Formula; Symmetry; Case; Theory; Remark; Lowest optical phonon at the zone centre (negative if imaginary) [cm⁻¹]
Ba2SnPbO6; P4/mmm; -; SevenNet-0 (machine-learned potential); -; 71.91
SnSi3Ge4; Pmm2; +2% biaxial strain in the (001) plane; r²SCAN; -; 69.92
PbBe3O4; P-62c; -; MACE-MPA-0 (machine-learned potential); -; 33.41
ordered PbS0.5Se0.5; R-3m; under biaxial strain of +2% in the (11-20) plane; PET-OMAD-S (machine-learned potential); -; 11.48
In2GaAlN4; P21; +1.5% shear strain between [100] and [010]; PET-MAD-S 1.6 (machine-learned potential); -; 104.1
L21 TiFe2Sn; -; under biaxial strain of -2.4% in the (001) plane; r²SCAN; -; 230.4
Pb3STe2; I4/mmm; -; MACE-MPA-0 (machine-learned potential); -; -83.17
NbNiCuAl; P4mm; -; GGA-PBE; -; 147.1
Al3PAs2; Imm2; -; PET-OMat-S (machine-learned potential); -; 94.06
SnO2; P42/nmc; -; GGA-PBE; -; 81.55
SnMgO2; -; 2D sheet; PET-MAD-S 1.6 (machine-learned potential); -; 200.4
InGaO3; R3c; +4.5% [0001] uniaxial strain; MACE-MPA-0 (machine-learned potential); -; 119.5
LiRh; P-6m2; -2% biaxial strain in the (0001) plane; SevenNet-l3i5 (machine-learned potential); -; 115.6
KVSe2; C2/c; -; MACE-MPA-0 (machine-learned potential); doubtful: it relaxed to a cell whose proportions differ from the given one's by over 8%; 33.99
TaMo; Pm-3m; under biaxial strain of +1.5% in the (111) plane; r²SCAN; -; 219.6
Be3CaO4; Amm2; -; SevenNet-0 (machine-learned potential); -; -119.0